DFT results

gas-phase reaction InH3(NH3) → InH3 + NH3 by r²SCAN-D4//PBE0-D3(BJ) (remark: this method missed its lab check) => DH_298 (bond dissociation enthalpy) 76.4 kJ/mol
the gas-phase reaction Si(NMe2)3(OEt) → Si(NMe2)2(OEt) + NMe2 by r²SCAN-D4//PBE0-D3(BJ) (remark: not checked against measurements) => DH_298 (bond dissociation enthalpy) 379.7 kJ/mol
the gas-phase reaction Zn(NMe2)(OiPr) → Zn(OiPr) + NMe2 by PBE0-D3(BJ) (remark: not checked against measurements) => DH_298 (bond dissociation enthalpy) 265.0 kJ/mol, entropy of reaction at 298 K and 1 bar 171 J/(mol K)
gas-phase reaction TiCp(OtBu)3 → TiCp(OtBu)2 + OtBu by ωB97M-V//PBE0-D3(BJ) (remark: not checked against measurements) => DH_298 (bond dissociation enthalpy) 339.2 kJ/mol, ΔG (298 K, 1 bar) 278 kJ/mol, ΔG (500 K, 1 bar) 234 kJ/mol, ΔG (700 K, 1 bar) 190 kJ/mol
gas-phase reaction Mg(NHMe)2 → Mg(NHMe) + NHMe by PBE0-D3(BJ) (remark: not checked against measurements) => DH_298 (bond dissociation enthalpy) 286.0 kJ/mol, entropy of reaction at 298 K and 1 bar 162 J/(mol K)
gas-phase reaction CoF → Co + F by PBE0-D3(BJ) => DH_298 (bond dissociation enthalpy) 415.3 kJ/mol, entropy of reaction at 298 K and 1 bar 106 J/(mol K)
gas-phase reaction GaMe2(SiH3) → GaMe2 + SiH3 by PBE0-D3(BJ) (remark: not checked against measurements) => DH_298 (bond dissociation enthalpy) 280.7 kJ/mol, entropy of reaction at 298 K and 1 bar 144 J/(mol K)
the gas-phase reaction InH → In + H by PBE0-D3(BJ) (remark: not checked against measurements; spin-orbit coupling is treated only roughly) => DH_298 (bond dissociation enthalpy) 231.4 kJ/mol, entropy of reaction at 298 K and 1 bar 81 J/(mol K)
gas-phase reaction SnMe3(vinyl) → SnMe3 + vinyl by CCSD(T)//PBE0-D3(BJ) (remark: not checked against measurements) => DH_298 (bond dissociation enthalpy) 326.8 kJ/mol
the gas-phase reaction ReF2 → ReF + F by ωB97M(2)//PBE0-D3(BJ) (remark: a ground state's spin is unsure) => DH_298 (bond dissociation enthalpy) 543.3 kJ/mol
the gas-phase reaction SbCl2Br → SbCl2 + Br by PBE0-D3(BJ) => DH_298 (bond dissociation enthalpy) 274.5 kJ/mol, entropy of reaction at 298 K and 1 bar 127 J/(mol K)
gas-phase reaction SbCl3(thf) → SbCl3 + THF, thf: tetrahydrofuran by r²SCAN-D4//PBE0-D3(BJ) (remark: not checked against measurements; a ligand is only loosely held) => DH_298 (bond dissociation enthalpy) 38.9 kJ/mol